## GeTiO<sub>4</sub> [Cc, monoclinic], ε<sub>biax</sub> = -1% in the (100) plane
SevenNet-0 (machine-learned potential) results
lowest optical phonon at the zone centre (negative if imaginary): 24.26 cm⁻¹

## BaInP [P3m1]
GGA-PBEsol results
lowest optical phonon at the zone centre (negative if imaginary): 92.05 cm⁻¹

## HfZrSe2Te2 [Cm], +3% biaxial strain in the (100) plane, other dimensions held
r2SCAN+D3(BJ) results
lowest optical phonon at the zone centre (negative if imaginary): 58.19 cm⁻¹

## Zn2CdTeO6 [R3]
r²SCAN results
lowest optical phonon at the zone centre (negative if imaginary): 93.95 cm⁻¹
mean electronic relative permittivity: 4.255
long-wavelength refractive index (mean over directions): 2.063

## Zn<sub>2</sub>Ni<sub>3</sub>CoSc<sub>6</sub> [I4mm, tetragonal], (001) plane strained biaxially by +1.6%, remaining dimensions unchanged
MACE-MPA-0 (machine-learned potential) results
lowest optical phonon at the zone centre (negative if imaginary): 57.81 cm⁻¹

## FeW<sub>5</sub> [P4/mmm, tetragonal]
EAM (force field) results
lowest optical phonon at the zone centre (negative if imaginary): 87.48 cm⁻¹

## LaYGeSe [R3m]
GGA-PBEsol results
lowest optical phonon at the zone centre (negative if imaginary): 111.9 cm⁻¹

## AuNbTiZr [P4mm, tetragonal]
PET-OMat-S (machine-learned potential) results
lowest optical phonon at the zone centre (negative if imaginary): 98.49 cm⁻¹